ordered In₀.₄Ga₀.₄Al₀.₂N in R3m, +1% uniaxial strain along [11-20] by LDA -> m_e* 0.26 m0
CdS in P6₃mc, on the lattice of CdSe by PBE+D4 -> m_e* 0.11 m0 [observed: unstrained CdS (P63mc): electron mass 0.2 m_e (0 K)]
Cs₂HgS₂ in Pbam, +2.4% biaxial strain in the (010) plane by LDA -> m_e* 0.47 m0
ordered In₀.₅Al₀.₅N in Cm by LAK -> m_e* 0.22 m0
TiSiO₄ in Cmmm, at 5 GPa by GLLB-SC -> m_e* 1.07 m0
HfZrO4 in P-4m2, +3% uniaxial strain along [001], other dimensions held by PBEsol -> m_e* 0.91 m0
GeSi₂N₄ in Cc, +1% uniaxial strain along [010], other dimensions held by PBE -> m_e* 0.41 m0
LaLuCO in R3m by PBE (remark: doubtful: the gap is so narrow that the bands may be inverted) -> m_e* 0.48 m0
ordered Mg₀.₅Cd₀.₅SnO₃ in R3, at 10 GPa by PBEsol -> m_e* 0.24 m0
K2TiF6 in P-3m1, +3% shear strain between [11-20] and [1-100] by PBEsol (remark: doubtful) -> m_e* 9.24 m0
WMoSe4 in P-3m1 by rev-vdW-DF2 -> m_e* 0.57 m0
GaSBr, atomically thin sheet by r2SCAN -> m_e* 0.64 m0
Sr₂ZrPbO₆ in Pmm2 by PBE -> m_e* 0.28 m0
ordered W₀.₅Mo₀.₅S₀.₇₅Se₁.₂₅ in P3m1 by rSCAN -> m_e* 0.55 m0
HfTiCl8 in P2 by PBE (remark: doubtful) -> m_e* 4.72 m0
ordered InGa₀.₅Al₀.₅S₃ in P6̄m2 by PBEsol -> m_e* 0.09 m0
TlVC₂ in R3m by revPBE (remark: doubtful: the gap is so narrow that the bands may be inverted) -> m_e* 0.18 m0
RbNaHI in P4mm by revPBE -> m_e* 0.46 m0
HfMoO₅ in Pm, +1.5% biaxial strain in the (001) plane by PBE (remark: doubtful: the k-points may have missed a band edge, or a crossing of bands) -> m_e* 0.93 m0
ordered Mg₀.₅Cd₀.₅Te in R3m, -3% biaxial strain in the (0001) plane by PBEsol -> m_e* 0.11 m0
ordered InGa₀.₅Al₀.₅Se₃, atomically thin sheet, +6% biaxial strain in its plane by PBEsol -> m_e* 0.35 m0
Ga₂B₃N₃P₂ in Cm, at 15 GPa by PBEsol -> m_e* 0.40 m0
ordered BaTi₀.₅Zr₀.₅O₃ in P4/mmm by PBEsol+U -> m_e* 0.63 m0
LuScTa₂O₈ in C2, -1% biaxial strain in the (001) plane by PBE (remark: doubtful) -> m_e* 1.43 m0